LDA gives Cr2SnGe3 (space group Amm2) (remark: doubtful: it includes the strain energy of another functional's geometry) a CrSn2–CrGe2 mixing energy (I4/mmm endmembers as reference) of 53.67 meV/atom.